Computed values

* an O vacancy near the interface of monoclinic HfO2(001) on amorphous SiO2, 6.0 Å into the amorphous SiO2 from interface 1, total charge 0, reaction: Si-Si + HCl → Si-Cl + H-Si: r2SCAN meta-GGA (remark: one path at one site in one model; the reactants have a lower arrangement; only H's modes are counted; not checked against measurements) zero-point correction to the forward barrier (with hydrogen) -0.075 eV, zero-point correction to the forward barrier (with deuterium) -0.053 eV, zero-point correction to the reverse barrier (with hydrogen) -0.105 eV, zero-point correction to the reverse barrier (with deuterium) -0.075 eV, zero-point correction to the reaction energy (with hydrogen) 0.030 eV, zero-point correction to the reaction energy (with deuterium) 0.021 eV
* bare TiN(100), C atom (in C5H5; bonded to H and 2 C; C-C 1.41 Å) of reacted NiCp2 (split into C5H5Ni (on N) and C5H5 (on Ti)), coverage 0.86 per nm²: RPBE ΔSCF on r2SCAN+rVV10 geometries (remark: not checked against measurements; other products may be lower) core-level C 1s binding-energy shift (relative to C bonded to 4 H in gaseous CH4, after adding the adsorbate-free surface's work function) -4.04 eV
* Ga-Zn-O in the amorphous phase (Ga:Zn at. ratio 2:1), O atom (bonded to 3 Ga; 3.27 Å from the defect) at an O vacancy holding two H (charge +2; as one H on metal and a hydroxyl; the missing O was bonded to 2 Ga and 2 Zn; nearest metals Ga at 1.9 Å, Zn at 1.9 Å, Ga at 2.4 Å, Zn at 2.5 Å and Zn at 3.3 Å): r2SCAN meta-GGA (remark: not checked against measurements; a learned potential made the glass; without the cell's charged background, about 0.2 eV higher per unit of positive charge; with the core hole its sign may differ) initial-state O 1s binding-energy shift (relative to its element's mean in the defect-free film) 0.08 eV, initial-state O 1s binding-energy shift (relative to the same atom without the defect) 0.31 eV
* saddle point for the gas-phase BBr₂OCH₃ + CH₃OH → BBr(OCH₃)₂ + HBr protonolysis reaction, on the singlet potential energy surface: ωB97X-D3(BJ) magnitude of the imaginary frequency 431 cm-1, total Hirshfeld charge on the first reactant's atoms -0.26 e
* amorphous In-Ga-Zn-O (In:Ga:Zn = 1:2:1), O atom (bonded to 1 Ga and 2 Zn; 1.94 Å from the defect) at interstitial H (charge -1; as a hydroxyl; nearest metals Ga at 2.3 Å, Ga at 2.3 Å, Zn at 2.8 Å, Zn at 3.0 Å and In at 3.0 Å): r2SCAN meta-GGA (remark: not checked against measurements; a learned potential made the glass; metals trap two of the electrons, and in HSE06 such forms are almost never as stable as charge +1; includes a lasting rearrangement of the glass; without the cell's charged background, about 0.2 eV higher per unit of positive charge; with the core hole its sign may differ) initial-state O 1s binding-energy shift (relative to its element's mean in the defect-free film) -0.52 eV, initial-state O 1s binding-energy shift (relative to the same atom without the defect) -0.28 eV
* clean Ru(0001) surface, band of the Ru-C stretch of C bonded to O and Ru (one mode per cell) at the reacting site after the step CoCp(CO)2 → Co(C5H5)(CO)* + CO*, 1.0 nm² supercell: rev-vdW-DF2 (remark: the product may have lower forms) mean length of the stretching bonds 1.882 Å
* formation of Me-amd* and Si* from SiC(CH₃)(NCH₃)₂* on the (111) surface of nickel, Me-amd: N,N'-dimethylacetamidinate: rev-vdW-DF2 (remark: not checked against measurements) reaction energy (each species adsorbed separately) -1.57 eV
* monoclinic (P21/c) Hf0.5Zr0.5O2 with Sr on 6.25% of the cation sites and compensating vacancies on 3.12% of the O sites, clamped to the polar phase's (111) plane at +2% biaxial strain, in its own lowest orientation, one quasi-random Hf15Zr15Sr2O62 cell: DFT (PBEsol) (remark: not checked against measurements) energy relative to the polar Pca21 film -3.1 meV per formula unit
* amorphous In-Ga-Zn-O (In:Ga:Zn = 1:1:2), O atom (bonded to 2 Ga and 1 Zn at 1.86 to 1.93 Å), sample 8, generated by quenching, no defect introduced: r2SCAN with semicore states (remark: such values missed their lab check; a learned potential made the glass) quadrupole coupling C_Q of ¹⁷O 5.28 MHz
* WO(OH)₃Cl + H₂O → WO(OH)₄ + HCl (gas-phase protonolysis): transition-state theory with Eckart tunneling on r2SCAN-D4//ωB97X-D3(BJ) (remark: the same calculation in ωB97M-V missed its lab check on rates) log10 of the rate constant in cm³ molecule⁻¹ s⁻¹ (100 °C, high-pressure limit) -13.2, log10 of the rate constant in cm³ molecule⁻¹ s⁻¹ (200 °C, high-pressure limit) -13.2, log10 of the rate constant in cm³ molecule⁻¹ s⁻¹ (300 °C, high-pressure limit) -13.3, log10 of the rate constant in cm³ molecule⁻¹ s⁻¹ (400 °C, high-pressure limit) -13.3
* missing O atom near the interface of an Al₂SiO₅ film on GaN(0001), 2.6 Å into amorphous Al₂SiO₅ from interface 1 (Ga face, (0001), of GaN), site bonded to 2 Si: HSE06 hybrid DFT (remark: one site in one model; a metastable level; a nearby site is lower; a lower state of another sort isn't counted; not converged with the cell's size; this method missed its lab check) transition level above valence band of GaN (+1/0) 2.15 eV, transition level below conduction band of GaN (+1/0) 1.06 eV, transition level above valence band of amorphous Al2SiO5 (+1/0) 2.98 eV, transition level below conduction band of amorphous Al2SiO5 (+1/0) 2.74 eV
* zinc blende Zn0.67Mg0.33O with La on 8.33% of the cation sites and compensating vacancies on 4.17% of the cation sites, stress-free, one quasi-random Zn26Mg16La4O48 cell: r2SCAN+rVV10 effective coordination number of Mg 4.0, mean bond length of Mg 1.961 Å, effective coordination number of Zn 4.0, mean bond length of Zn 1.974 Å, effective coordination number of La 4.6, mean bond length of La 2.366 Å